Simulation summary

Ag2BaO2 [P6/mmm, no. 191]
functional: r2SCAN+rVV10
formation energy: -1.0 eV/atom

CaSn [P4/mmm, no. 123]
functional: r2SCAN, from the optical spectrum
ħω_p (Drude): 6.05 eV

sodium tellurite [P21/c, no. 14]
functional: r2SCAN+rVV10, averaged at 300 K
average effective mass of holes: 1.59 mₑ

FKO4SZn [P63, no. 173]
functional: r2SCAN meta-GGA
total magnetic moment per atom: 0.0 μB/atom

Hf3NaP4 [R-3m, no. 166]
functional: r2SCAN meta-GGA
mass density: 7.13 g/cm^3
cohesive energy Ec: 5.40 eV/atom
total density of states (TDOS) at EF: 0.233 per eV per atom

Al4NiYb [Cmcm, no. 63]
functional: phonons alone in PBEsol, at 300 K
electron λ_mfp(300 K): 17.1 nm

lithium oxybromide antiperovskite
functional: r2SCAN meta-GGA
clamped-ion dielectric permittivity ε(∞): 3.35
min. optical phonon freq. (Γ point): 163 1/cm
highest optical phonon frequency for q → 0 including the nonanalytic term: 590 1/cm
average frequency of the IR-active modes: 209 1/cm

cesium hydroxide [Cmc21, no. 36]
functional: the Bethe-Salpeter equation (on r2SCAN's bands)
S1 exciton binding energy (BSE): 0.941 eV
splitting between the lowest singlet and the lowest bright exciton: 0.000 meV
total oscillator strength f_tot of the first bright exciton: 0.33 per nm³
oscillator strength of the first bright exciton along its strongest polarization direction: 1.0 per nm³
singlet–triplet energy gap ΔEST: 37.3 meV

CsScTe2 [P63/mmc, no. 194]
functional: HSE06 hybrid DFT
computed band gap Eg: 1.6 eV

B2Ir5Mg2Zn [P4/mbm, no. 127]
functional: a learned potential, quasi-harmonic to first order, on a structure that the potential relaxed and DFT didn't
linear thermal expansion coefficient αc at room temperature calculated with a machine learning interatomic potential: 7.5 10⁻⁶/K

BeZnZr [P63mc, no. 186]
functional: r2SCAN meta-GGA
E_hull (compound itself excluded from the hull): 44 meV atom⁻¹
total density of states (TDOS) at EF: 0.24 per eV per atom

O4SbSc [I41md, no. 109]
functional: r2SCAN meta-GGA
computed band gap Eg: 2.0 eV

TiNF [P4/nmm]
functional: r2SCAN+rVV10
mass density: 3.99 g/cm^3
E_hull (compound itself excluded from the hull): 171 meV atom⁻¹
cohesive energy Ec: 5.94 eV/atom
total density of states (TDOS) at EF: 0.03 per eV per atom

Ru2Si2Y [I4/mmm, no. 139]
functional: PBEsol, Reuss's bound at 300 K
PBEsol-calculated K_Reuss at room temperature: 157.5 GPa

thallium hexachlorostannate [Fm-3m, no. 225], temperature: 600, doping: 21
functional: r2SCAN's bands with HSE06's correction to the gap (without spin-orbit coupling)
computed energy gap Eg of the underlying band structure (overlap taken as negative): 3.47 eV

Ba2P3Pd [P21/c, no. 14]
functional: r2SCAN+rVV10
mass density: 5.29 g/cm^3
E_hull (compound itself excluded from the hull): -22 meV atom⁻¹
cohesive energy Ec: 4.35 eV/atom
total density of states (TDOS) at EF: 0.40 per eV per atom